Calculated properties

Within DFT (LDA), the (100) surface of TiWO5 (Pmn21) (7.6 Å film) is found to have a conduction band minimum below the vacuum level of 5.08 eV.

Within PBE+D3, an atomically thin sheet of In3S5Sb3SeTe3 (remark: doubtful) is found to have a conduction band minimum below the vacuum level of 5.17 eV.

The (010) facet of orthorhombic sodium plumbite (P212121, orthorhombic) (t_film = 13.5 Å) was studied in DFT (PBEsol), where its conduction band minimum below the vacuum level equals 1.84 eV.

Within HSE06@PBE, the (010) facet of monoclinic ordered SnS0.5Te0.5 (Cm, monoclinic) (t_film = 8.5 Å) is found to have a conduction band minimum below the vacuum level of 3.61 eV.

Within DFT (PBE), the (11-20) facet of rhombohedral O2RbSc (R-3m, rhombohedral) (t_film = 9.6 Å) is found to have a conduction band minimum below the vacuum level of 0.98 eV.

Within DFT (PBEsol), the (010) facet of monoclinic CdNa2Se4Sn (C2/m, monoclinic) (t_film = 8.0 Å) is found to have a conduction band minimum below the vacuum level of 3.92 eV.

Within DFT (PBE), the (110) facet of magnesium oxide (t_film = 13.5 Å) is found to have a conduction band minimum below the vacuum level of 2.56 eV. In experiments on MgO (Fm-3m), the electron affinity is 1 eV.

An atomically thin sheet of beta-CdH2O2 (2-layer) was studied in r²SCAN+rVV10, where its conduction band minimum below the vacuum level equals 2.01 eV.